{"compound": "α-cristobalite SiO2(101) with 4.9 Si-CH3 per nm²", "system": "etch step (*O)3Si(CH3) + H2O(g) → (*O)2Si(CH3)(OH) + *OH (H2O breaking the Si-O back bond), 1.63 nm² cell", "method": "RPBE//r2SCAN+rVV10", "remark": "r2SCAN+rVV10 missed its lab check on barriers; a lower path may exist", "activation barrier (from the adsorbed state) [eV]": 1.85, "transition-state energy (relative to the separated reactants) [eV]": 1.96, "reverse barrier [eV]": 0.19, "overall barrier (largest rise from any state to a later one) [eV]": 1.96}
{"compound": "Cl-passivated Si(111)", "system": "reaction GeCl2(g) + Cl* → GeCl3* (insertion in a surface bond) at a surface Si atom, cell area 1.15 nm²", "method": "RPBE//r2SCAN+rVV10", "remark": "not checked against measurements", "activation barrier (from the adsorbed state) [eV]": 2.12, "transition-state energy (relative to the separated reactants) [eV]": 2.26, "reverse barrier [eV]": 0.80, "overall barrier (largest rise from any state to a later one) [eV]": 2.26}
{"compound": "hydroxyl-terminated α-Al2O3(0001), 15.3 bridging OH per nm²", "system": "reaction O-H* + Hf(NEt2)4 → O-Hf(NEt2)3* + HNEt2 (first ligand exchange), 1.37 nm² supercell", "method": "RPBE//r2SCAN+rVV10", "remark": "r2SCAN+rVV10 missed its lab check on barriers; a higher saddle may lie on the way", "activation barrier (from the adsorbed state) [eV]": 2.18, "transition-state energy (relative to the separated reactants) [eV]": 2.87, "reverse barrier (from the adsorbed products) [eV]": 0.09}
{"compound": "F-terminated Si0.5Ge0.5(100)-(2×1) surface with one F per dimer atom", "system": "etch step (*Ge)2(*SiF)GeF + HF(g) → (*Ge)(*SiF)GeF2 + *GeH (HF breaking the Ge-Ge back bond), 1.22 nm² supercell", "method": "RPBE//r2SCAN+rVV10", "remark": "r2SCAN+rVV10 missed its lab check on barriers; one random arrangement of the alloy", "activation barrier (from the adsorbed state) [eV]": 1.63, "transition-state energy (relative to the separated reactants) [eV]": 1.51, "reverse barrier [eV]": 1.01}
{"compound": "clean monoclinic HfO2(-111) surface", "system": "ligand transfer O* + CCl4 → O-CCl3* + Cl*, which hands Cl to a top Hf atom (originally bonded to 6 O), 1.31 nm² supercell", "method": "rev-vdW-DF2//r2SCAN+rVV10", "remark": "not checked against measurements; a lower path may exist; the ligand ends on another atom; the saddle may be that of another motion", "activation barrier (from the adsorbed state) [eV]": 1.44, "transition-state energy (relative to the separated reactants) [eV]": 0.78, "reverse barrier [eV]": 3.59, "overall barrier (largest rise from any state to a later one) [eV]": 1.44}
{"compound": "AlN(10-10) surface passivated with one fluorine atom on every top-layer aluminum and one hydrogen atom on every top-layer nitrogen", "system": "etch step *AlF + *NH + HF(g) + H2O(g) → *AlF-F + *NH-H + H2O(g) (HF splitting its H-F bond over AlF and NH, with H2O as the proton's relay), cell area 0.93 nm²", "method": "r2SCAN+rVV10", "remark": "not checked against measurements", "activation barrier (from the adsorbed state) [eV]": 1.43, "transition-state energy (relative to the separated reactants) [eV]": 0.17, "reverse barrier (from an intermediate) [eV]": 0.25, "overall barrier (largest rise from any state to a later one, desorption included) [eV]": 2.12}
{"compound": "model native oxide of W: a-WO3, 4.1 OH nm⁻²", "system": "reaction O-H* + HfCpCl3 → O-Hf(C5H5)Cl2* + HCl (HfCpCl3 = trichloro(cyclopentadienyl)hafnium), surface cell area 1.46 nm²", "method": "rev-vdW-DF2//r2SCAN+rVV10", "remark": "r2SCAN+rVV10 missed its lab check on barriers; a lower path may exist; one patch of a glass that a learned potential made", "activation barrier (from the adsorbed state) [eV]": 0.58, "transition-state energy (relative to the separated reactants) [eV]": -0.42}
{"compound": "bare TiN(100)", "system": "reaction SiH3(NSi2H6) → SiH2(NSi2H6)* + H*, 1.16 nm² cell", "method": "rev-vdW-DF2//r2SCAN+rVV10", "remark": "r2SCAN+rVV10 missed its lab check on barriers", "activation barrier (from the adsorbed state) [eV]": 1.08, "transition-state energy (relative to the separated reactants) [eV]": -0.47}
{"compound": "otherwise H-covered Ge(001)-2×1, strained by −3.0% in its plane", "system": "reaction Cl* + H* → HCl(g) (recombinative desorption; both atoms leave one Ge atom) with both atoms from the first of two neighbouring top atoms that aren't dimerised (GeH-Cl and GeH-H), 2.41 nm² cell", "method": "ωB97M-V//r2SCAN+rVV10", "remark": "r2SCAN+rVV10 missed its lab check on barriers", "activation barrier [eV]": 2.16, "reverse barrier (from the adsorbed products) [eV]": 0.81}
{"compound": "β-Si3N4(0001) surface with 6.0 NH2/nm² and 6.0 NH/nm²", "system": "reaction N-H* + Ti(NMe2)4 → N-Ti(NMe2)3* + HNMe2 (first ligand exchange), 1.50 nm² supercell", "method": "ωB97M-V//r2SCAN+rVV10", "remark": "r2SCAN+rVV10 missed its lab check on barriers", "activation barrier (from the adsorbed state) [eV]": 1.36, "transition-state energy (relative to the separated reactants) [eV]": 0.45, "reverse barrier (from the adsorbed products) [eV]": 0.61}
{"compound": "amorphous InGaZnO4 with 6.9 OH per 100 Å² of surface", "system": "reaction OH* + aniline → NHPh* + H2O, surface cell area 1.16 nm²", "method": "HSE06-D3(BJ)//r2SCAN+rVV10", "remark": "r2SCAN+rVV10 missed its lab check on barriers; one patch of a glass that a learned potential made; the slab has a lower form", "activation barrier (from the adsorbed state) [eV]": 0.68, "transition-state energy (relative to the separated reactants) [eV]": -0.52}